{"compound": "monoclinic ErK2PmTe4", "space_group": "P2/m", "method": "r2SCAN+rVV10", "electron occupation of the 3p subshell per potassium atom": 6.0, "K 3p-band center vs. VBM (occupied states) [eV]": -13.78, "electron occupation of the 5d subshell per promethium atom": 1.9, "electron occupation of the 5d subshell per erbium atom": 1.8, "electron occupation of the 5s subshell per tellurium atom": 1.7, "Te 5s-band center vs. VBM (occupied states) [eV]": -10.12}